With PBEsol, we obtain for a 4-atom Sb cluster on the bare ZrN(100) surface (lowest-energy isomer identified, without surface reaction) (remark: the same calculation in r2SCAN+rVV10 missed its lab check) an energy released per atom when isolated adatoms aggregate into the cluster (positive if exothermic) of -0.08 eV, an E$_{bind}$ per atom, free-atom reference (positive = stable) of 3.43 eV and a fragmentation energy into adsorbed clusters of 2 and 2 atoms of 1.11 eV.
Calculations on a 4-atom Ti cluster on bare cubic TaN(100), distorted (lowest form found, unreacted with the surface) with RPBE (remark: the same calculation in r2SCAN+rVV10 missed its lab check; the intact adatom is only metastable; rests on an intact structure that is metastable against reacting with the surface; a soft, vacancy-free slab, unlike the real crystal) yield an energy released per atom when isolated adatoms aggregate into the cluster (positive if exothermic) of 0.64 eV and a single-atom removal energy, referenced to an isolated adatom on the surface of 1.60 eV.
Calculations on a 4-atom Re cluster on the bare AlN(10-10) surface (lowest-energy isomer identified, without surface reaction) with rev-vdW-DF2 (remark: the same calculation in r2SCAN+rVV10 missed its lab check) yield an energy released per atom when isolated adatoms aggregate into the cluster (positive if exothermic) of 2.42 eV, a single-atom removal energy, referenced to an isolated adatom on the surface of 3.51 eV, a formation energy per atom with respect to bulk metal of 2.77 eV, an E$_{bind}$ per atom, free-atom reference (positive = stable) of 5.32 eV and a fragmentation energy into adsorbed clusters of 2 and 2 atoms of 2.56 eV.
With r²SCAN+rVV10, we obtain for a 2-atom silver cluster supported on monolayer SnS$_2$ in the 1T phase (lowest-energy isomer identified, without surface reaction) (remark: this method missed its lab check) an energy released per atom when isolated adatoms aggregate into the cluster (positive if exothermic) of -0.14 eV, a single-atom removal energy, referenced to an isolated adatom on the surface of -0.29 eV, a formation energy per atom with respect to bulk metal of 1.55 eV and an E$_{bind}$ per atom, free-atom reference (positive = stable) of 1.62 eV.
Calculations on a 6-atom Sb cluster on Si(100)-(2×1), with one H on each dimer atom (lowest form found, unreacted with the surface) with r²SCAN+rVV10 (remark: this method missed its lab check; rests on an intact structure that is metastable against reacting with the surface) yield an energy released per atom when isolated adatoms aggregate into the cluster (positive if exothermic) of 2.13 eV, a single-atom removal energy, referenced to an isolated adatom on the surface of 2.71 eV, an E$_{bind}$ per atom, free-atom reference (positive = stable) of 2.35 eV, a fragmentation energy into adsorbed clusters of 4 and 2 atoms of 1.56 eV and a fragmentation energy into adsorbed clusters of 3 and 3 atoms of 2.87 eV.
Calculations on a 5-atom Pd cluster on the bare RuAl(110) surface (lowest-energy isomer identified, without surface reaction) with RPBE (remark: the same calculation in r2SCAN+rVV10 missed its lab check) yield an energy released per atom when isolated adatoms aggregate into the cluster (positive if exothermic) of 0.08 eV, a single-atom removal energy, referenced to an isolated adatom on the surface of 0.20 eV, an E$_{bind}$ per atom, free-atom reference (positive = stable) of 3.34 eV and a fragmentation energy into adsorbed clusters of 3 and 2 atoms of 0.33 eV.
With r²SCAN+rVV10, we obtain for a 3-atom Fe cluster on bare wurtzite ZnO(10-10) (lowest form found, unreacted with the surface) (remark: this method missed its lab check; rests on an intact structure that is metastable against reacting with the surface) an energy released per atom when isolated adatoms aggregate into the cluster (positive if exothermic) of 0.41 eV, a single-atom removal energy, referenced to an isolated adatom on the surface of 0.70 eV, a formation energy per atom with respect to bulk metal of 1.84 eV and an E$_{bind}$ per atom, free-atom reference (positive = stable) of 3.04 eV.
Calculations on a 4-atom Pd cluster on bare TaC(100) (lowest form found, unreacted with the surface) with PBEsol (remark: the same calculation in r2SCAN+rVV10 missed its lab check) yield an energy released per atom when isolated adatoms aggregate into the cluster (positive if exothermic) of 0.51 eV, a single-atom removal energy, referenced to an isolated adatom on the surface of 0.86 eV, a formation energy per atom with respect to bulk metal of 0.22 eV, an E$_{bind}$ per atom, free-atom reference (positive = stable) of 4.23 eV and a fragmentation energy into adsorbed clusters of 2 and 2 atoms of 0.81 eV.
Calculations on a 5-atom Cu cluster on TiN(111), with a full layer of F in the places of the next N (lowest form found, unreacted with the surface) with PBEsol (remark: the same calculation in r2SCAN+rVV10 missed its lab check; the intact adatom is only metastable; a cluster changed between flat and heaped in this method; an idealized termination; the flat form isn't level) yield an energy released per atom when isolated adatoms aggregate into the cluster (positive if exothermic) of 1.85 eV and a single-atom removal energy, referenced to an isolated adatom on the surface of 2.43 eV.
With r²SCAN+rVV10, we obtain for a 2-atom Re cluster on Mo(110) (lowest form found, unreacted with the surface) (remark: this method missed its lab check) an energy released per atom when isolated adatoms aggregate into the cluster (positive if exothermic) of 0.06 eV, a single-atom removal energy, referenced to an isolated adatom on the surface of 0.12 eV, a formation energy per atom with respect to bulk metal of 1.39 eV and an E$_{bind}$ per atom, free-atom reference (positive = stable) of 6.57 eV.
With r²SCAN+rVV10, we obtain for W2 supported on trimethylsilylated α-cristobalite SiO$_2$(101) with OSiMe3 and OH surface densities of 2.4 and 2.4 nm⁻², respectively (lowest-energy isomer identified, without surface reaction) (remark: this method missed its lab check; may include a change of the surface itself; an atom lies within the surface; rests on an intact structure that is metastable against reacting with the surface) an energy released per atom when isolated adatoms aggregate into the cluster (positive if exothermic) of 2.04 eV, a single-atom removal energy, referenced to an isolated adatom on the surface of 4.07 eV, a formation energy per atom with respect to bulk metal of 5.78 eV and an E$_{bind}$ per atom, free-atom reference (positive = stable) of 2.57 eV.
With RPBE, we obtain for a 6-atom Bi cluster on bare CoSi2(111), ending in a Si-Co-Si trilayer (lowest form found, unreacted with the surface) (remark: the same calculation in r2SCAN+rVV10 missed its lab check; a larger cell may hold a lower, longer shape) an energy released per atom when isolated adatoms aggregate into the cluster (positive if exothermic) of -0.30 eV, a single-atom removal energy, referenced to an isolated adatom on the surface of 0.44 eV, an E$_{bind}$ per atom, free-atom reference (positive = stable) of 2.82 eV, a fragmentation energy into adsorbed clusters of 4 and 2 atoms of 0.12 eV and a fragmentation energy into adsorbed clusters of 3 and 3 atoms of -0.59 eV.